First-principles data

TiTaSi2 (Cmmm, No. 65), -2% biaxial strain in the (001) plane | GGA-PBEsol | lattice parameter a 3.468 angstrom | cell parameter along the b axis 4.403 angstrom | lattice constant c 7.652 angstrom | density 8.101 g cm⁻³ | avg. NN distance rNN 2.564 angstrom | min. Ti–1NN distance 2.545 angstrom
Ni3CoSi8 (Pmmm, No. 47), +1% biaxial strain in the (001) plane | GGA-PBE | lowest zone-center optical phonon frequency (negative if imaginary) 112.1 cm-1